DFT results

At the LAK on r2SCAN geometries level, a Zn atom (bonded to 4 O and 1 H; to 4 O without the defect; 1.82 Å from the defect) at an O vacancy holding one H (charge +1; as H on metal; the missing O was bonded to 1 Ga and 2 Zn; nearest metals Zn at 1.8 Å, Zn at 2.6 Å, Ga at 3.5 Å, Zn at 3.6 Å and Zn at 3.6 Å) in InGaZnO₄ in the amorphous state (remark: such values missed their lab check; a learned potential made the glass; includes a lasting rearrangement of the glass) shows a nuclear quadrupole coupling constant C_Q of ⁶⁷Zn of -19.7 MHz. According to rev-vdW-DF2//r2SCAN+rVV10, the reaction EtSH → C2H5S* + H* (by C-H scission; EtSH = ethanethiol) on bare W(110) surface (1.13 nm² of surface per supercell) (remark: r2SCAN+rVV10 missed its lab check on barriers) has an activation energy from the adsorbed state of 0.68 eV and a ΔE‡ relative to the separated reactants of -1.06 eV. According to HSE06, orthorhombic RuB₂ in Pmmn (r2SCAN-relaxed structure, a < c < b) has a product of bulk resistivity and electron mean free path for current along a, with constant mean free path of 37.4 ×10⁻¹⁶ Ω m², a resistivity–mean free path product for transport along b, constant-λ approximation of 14.2 ×10⁻¹⁶ Ω m², a ρ₀λ product along c (constant mean free path approximation) of 29.0 ×10⁻¹⁶ Ω m² and a ratio λ/⟨σ⟩ of mean free path to direction-averaged conductivity (constant λ) of 22.8 ×10⁻¹⁶ Ω m². According to r2SCAN, Si3N4 in P63/m (β-Si3N4-type structure, in biaxial tension in (11-20), equal strains in the plane, free along its normal) has a strain energy at 12% biaxial strain of 385.6 meV atom⁻¹, a strain energy at 14% biaxial strain of 504.3 meV atom⁻¹ and a strain energy at 16% biaxial strain of 632.1 meV atom⁻¹.